yttrium gold silicide (Y5Au2Si2) (Cmce) | DFT-r2SCAN | ρλ product along the least favorable axis: 62.8 ×10⁻¹⁶ Ω m²
BaSbAsO6 (P312) | r2SCAN shifted to the HSE06 gap | refractive index n (λ → ∞): 1.80 | ε∞: 3.23 | index of refraction at 589 nm: 1.82 | optical birefringence (λ → ∞): 0.029 | double refraction for 589 nm light: 0.032 | Abbe coefficient: 48
Hf-Pt-Al compound HfPt4Al3 (R-3m) | DFT-r2SCAN | small-sphere absorption in water over the 400–700 nm range: 21 μm²/μm³ | small-sphere absorption in water over the 700–1350 nm range: 4.2 μm²/μm³
Mn5Al8 (I-43m) | DFT-r2SCAN | K0: 105 GPa
C6H26As2Mn3N8S6 (P-1) | r2SCAN+rVV10 | μ_0M_s: 0.11 T
uranium nickel silicide (UNi2Si2) (I4/mmm) | DFT-r2SCAN | formation enthalpy: -0.7 eV/atom
cerium iridium boride (Ce2Ir5B4) (Fmmm), Ir-193 Mossbauer data | DFT-r2SCAN | average isomer shift relative to Ir metal: 0.31 mm/s
Sm-Rh-Sn compound Sm3Rh4Sn13 (Pm-3n), Sn-119 Mossbauer data | DFT-r2SCAN | site-averaged isomer shift δIS (CaSnO3 or SnO2 reference): 2.13 mm/s
barium platinum oxide (Ba2PtO4) (I4/mmm) | DFT-r2SCAN | Im ε_inter at ħω = 3 eV: 0.92 | Im ε_inter at ħω = 5 eV: 3.6
lead magnesium chloride (Pb3MgCl8) (R-3m) | r2SCAN+rVV10 | calculated spin-orbit-corrected direct band-gap energy: 3.22 eV
YCo2SnC (Cmcm) | DFT-r2SCAN | calculated VBM–CBM gap: 0.0 eV
zinc nickel tungsten oxide (ZnNi2WO6) (R3) | r2SCAN+U | TN: 36 K | mean-field transition temperature TMF: 63 K | Curie–Weiss temperature: -67 K | magnon bandwidth W: 18 meV | fastest spin-wave speed: 4.5 km/s | lowest magnon propagation speed: 2.4 km/s
potassium silver plutonium selenide (KAgPuSe3) (Cmcm) | r2SCAN+rVV10 | hull distance: 0.0 meV/atom | cohesive energy (E_coh): 3.94 eV/atom | density ρ: 6.44 g cm⁻³ | E_form (SOC): -1.300 eV/atom
GeSF2 (Pnna) | r2SCAN+rVV10 | single-crystal elastic constant C44: 18.3 GPa | single-crystal elastic constant C55: 4.6 GPa | single-crystal elastic constant C66: 12.3 GPa
tantalum ruthenium telluride (TaRu2Te6) (C2/m), Ru-99 Mossbauer data | r2SCAN+rVV10 | Ru Mössbauer isomer shift with respect to ruthenium metal: -0.53 mm/s | quadrupolar coupling constant at the Ru nucleus: 0.37 mm/s | ruthenium electric field gradient (Vzz): 4.72 ×10²¹ V/m² | ηQ(Ru): 0.41
yttrium magnesium iridium boride (Y2MgIr5B2) (P4/mbm) | DFT-r2SCAN | ρλ product along the least favorable axis: 23.8 ×10⁻¹⁶ Ω m²